ordered WSi0.5Ge1.5 (#38) by GGA-PBE => average DOS within approximately ±0.2 eV of the Fermi level 0.241 states/eV per atom
AlScSi2O7 (#5) by GGA-PBE => volume per atom 10.7 Å³ per atom
ZrSe2 (#194), 2D slab, 2-layer slab by PBE+D3(BJ) => average nearest-neighbor distance 2.708 Å, separation of the outermost nuclei along the surface normal 9.785 Å, average layer-to-layer distance 6.399 Å
ordered PdTe0.5S1.5 (#4), (001) surface plane, d_slab = 12.4 Å by r²SCAN (remark: doubtful: it includes the strain energy of another functional's geometry) => surface energy σ -0.17 J/m²
TiO, slab model of the (11-20) surface, about 8 Å thick, with silicon in place of the outermost titanium by GGA-PBE => VBM depth below vacuum 4.30 eV
Mo3Si (#225), In replacing Si (InSi), 1 in every 8 substituted by r²SCAN => cell length a 6.215 Å, doped-site bond distance d_avg, averaged over the 8 nearest neighbours 2.764 Å, atomic volume change ΔΩ/Ω0 1.841 %
SnMg4GeO4Se4 (#8) by DFT-LDA => ΔHf -1.53 eV/atom
ordered Sn0.125Ge0.625Si0.25 (#156) by LAK => average DOS within approximately ±0.4 eV of the Fermi level 0.049 states/eV per atom
Al2InNP2 (Pm) by MACE-MPA-0 (machine-learned potential) => ΔHf -0.47 eV/atom
TiSi2, (001) film, about 8 Å thick by GGA-PBEsol => average DOS within approximately ±0.2 eV of the Fermi level 0.778 states/eV per atom
Sn3MgO4 (#38) by MACE-MPA-0+D3(BJ) (machine-learned potential) => compression modulus 43 GPa
GaIn2YN4 (#8) by HSE06@PBE => calculated largest energy gap near the Fermi level 1.406 eV, calculated energy of the lowest unoccupied state relative to the highest occupied state 1.406 eV